Calculated properties

| crystal | system | method | result |
|---|---|---|---|
| chlorine-terminated Si(001)-2×1 surface | reaction SiCl2(g) + Cl* → SiCl3* (insertion in a surface bond) at a surface Ge atom next to Ge, 2.36 nm² supercell | r2SCAN+rVV10 | d_Si-Ge (new bond, final state) 2.39 Å; d_Si-Cl (new bond, final state) 2.04 Å |
| otherwise H-covered Ge(110) | reaction SiH4(g) → SiH3* + H* (dissociative adsorption) at two bonded surface atoms (bare Ge and bare Ge), 1.36 nm² cell | r2SCAN+rVV10 | d_Si-Ge (new bond, final state) 2.39 Å; d_H-Ge (new bond, final state) 1.54 Å |